Calculated properties

Task: estimate the r2SCAN meta-GGA result for an In atom (bonded to 6 O; to 5 O without the defect; 2.50 Å from the defect) at interstitial H (charge -1; as a hydroxyl; nearest metals In at 2.5 Å, In at 2.7 Å, Zn at 2.7 Å, In at 2.7 Å and In at 2.9 Å) in underdense amorphous InGaZnO4 of density 5.53 g/cm³ (remark: such values missed their lab check, which had only other elements; a learned potential made the glass; metals trap two of the electrons, and in HSE06 such forms are almost never as stable as charge +1; includes a lasting rearrangement of the glass).
Answer: ¹¹⁵In quadrupolar coupling constant C_Q -162 MHz and η (EFG) 0.66